Computed values

compound	space group	case	observed	method	result
(001)-oriented PoSe$_{3}$ surface	P2/m	-	-	r2SCAN+rVV10	surface energy 0.2 J/m2
Hg4PbBi3	I4/mmm	-	-	r2SCAN meta-GGA	energy of formation 0.1 eV/atom
BaCaAl$_{8}$	P4/mmm	spin-orbit: if heavy	-	r2SCAN meta-GGA	logarithmic mean energy of the phonons that couple in r2SCAN, with any correction for spin-orbit coupling 15.3 meV; London penetration depth without defects in r2SCAN, with any correction for spin-orbit coupling 59 nm; coherence length without defects in r2SCAN, with any correction for spin-orbit coupling 5292 nm; product of λ and the phonons' mean square energy in r2SCAN, with any correction for spin-orbit coupling 175 meV²
Y2HfS5	Pnma	-	-	HSE06 hybrid DFT	calculated band gap 2.0 eV
HgI2	Cmce	-	HgI2 (red α, tetragonal, P42/nmc): formation enthalpy = -105.4 kJ/mol	HSE06+D3	energy of formation -0.3 eV/atom
BaCd$_{2}$Sb$_{2}$	P6$_{3}$/mmc	-	-	r2SCAN meta-GGA	bulk modulus 40 GPa
BP$_{3}$O$_{6}$N$_{2}$	C2	-	-	r2SCAN meta-GGA	volume 12 Å³/atom
CoMnSe$_{2}$	P-4m2	-	-	r2SCAN meta-GGA	shear modulus 19 GPa; Young's modulus 52 GPa